formula, symmetry, system, functional, remark, result, measured
NaSrP(11-20) surface, P-62m, -, r2SCAN, may be polar, E_surf 0.77 J/m², -
CaRh4P3, P4/mmm, -, r2SCAN, -, theoretical density 7.56 g/cm³; energy relative to competing phases 5 meV/atom; atomization energy per atom 5.25 eV atom⁻¹; density of states at the Fermi level 0.35 per eV per atom, -
Sr10MnRu4O20, I4/m, neutral oxygen vacancy (VO), r2SCAN, -, change in total supercell magnetisation on introducing a vacancy 0.02 μB, -
ScMoSi(101) surface, Pnma, -, r2SCAN, -, E_vac − E_F 3.65 eV, -
NdAsO4 (neodymium arsenate), P21/c, start: r²SCAN, G0W0@r2SCAN, 4f levels left out, "smallest direct quasiparticle gap from G0W0 on top of r2SCAN 7.21 eV; E_g,dir − E_g (G0W0 on r2SCAN) 0.07 eV", -
RhSn6Ir3S6, R-3, "neutral S vacancy, S-rich", r2SCAN, -, defect formation enthalpy ΔH_f 3.39 eV, -
Th2Au2Hg, P4/mbm, -, r2SCAN, -, net spin moment 0.00 Bohr magnetons per atom, -
NiZnBi, F-43m, "(210) surface, no spin", r2SCAN, -, E_surf 0.92 J/m², -
ZnInAsTe, R3m, -, HSE06, -, theoretical bandgap energy 1.01 eV, -
ZrNiGa, P-62m, -, r2SCAN+rVV10, -, net spin moment 0.00 Bohr magnetons per atom, -
AgInSnS4(103) surface, Imma, -, r2SCAN+rVV10, perhaps lowered by a distortion, E_surf 0.59 J/m², -
zinc-blende ZnS, F-43m, -, G0W0 with spin-orbit coupling, -, theoretical bandgap energy 3.72 eV, "band gap = 3.8 eV (cubic, single crystal)"